Simulation summary

## CaFe2Br8 [C2/m]
r2SCAN+U+rVV10 results
n(Fe 3d) per atom summed over filled states: 5.9
barycentre of the filled part of the Fe 3d band referenced to the valence band edge Ev: -5.37 eV
n(Br 4p) per atom summed over filled states: 5.5
barycentre of the filled part of the Br 4p band referenced to the valence band edge Ev: -1.40 eV

## LuBiO2 [R-3m]
DFT (r2SCAN) results
remark: metallic, and in good metals electrons carry most of the heat
K/G: 2.69
vl: 4.29 km s⁻¹
shear-wave speed cs: 2.14 km s⁻¹
average sound velocity: 2.40 km s⁻¹
Debye temperature θD: 275 K
minimal lattice thermal conductivity (k_min): 0.71 W/(m·K)

## AuNb2Te4 [P3m1]
r2SCAN+rVV10 results
imaginary part of the dielectric constant due to interband transitions at 0.5 eV: 2.2
imaginary part of the dielectric constant due to interband transitions at 0.75 eV: 1.3
imaginary part of the dielectric constant due to interband transitions at 1 eV: 0.62
imaginary part of the dielectric constant due to interband transitions at 1.25 eV: 7.3
imaginary part of the dielectric constant due to interband transitions at 1.5 eV: 9.1
imaginary part of the dielectric constant due to interband transitions at 2 eV: 14

## Cs2AuH [Cmcm]
r2SCAN+rVV10 results
effective mass of electrons: 0.64 m_e

## Ti3BrCl7 [P1]
r2SCAN+U+rVV10 results
Bader volume averaged over Ti sites: 10.1 Å^3
Bader volume averaged over Br sites: 30.7 Å^3
Bader volume averaged over Cl sites: 28.7 Å^3

## Ti4TaBi [P-1]
DFT (r2SCAN) results
ρλ along the worst axis: 37.1 ×10⁻¹⁶ Ω m²
current spin polarisation P: 28 %

## Hf2Ag3Au [P4mm]
DFT (r2SCAN) results
magnetic moment: 0.0 μ_B/atom

## Ba4AgTa3O12 [Im-3m]
DFT (r2SCAN) results
calculated energy gap including spin-orbit interaction: 1.06 eV